Formula; System; Theory; Remark; Bader charge of the reacting W atom at the transition state [e]; Bader charge of the reacting O atom at the transition state [e]; Bader charge of the reacting Hf atom at the transition state [e]; Bader charge of the reacting Cl atom at the transition state [e]
bare W(110) surface; "reaction [C2H3O2]* + HfCpCl3 → Cl* + [C2H3O2]Hf(C5H5)Cl2* (HfCpCl3 = trichloro(cyclopentadienyl)hafnium) at a full inhibitor layer of acetic acid (bound by AcOH → C2H3O2* + ½ H2; 7.4 per nm²), less one molecule per cell,, 1.48 nm² cell"; r2SCAN+rVV10; an unconfirmed saddle; 0.32; -1.27; 2.42; -0.65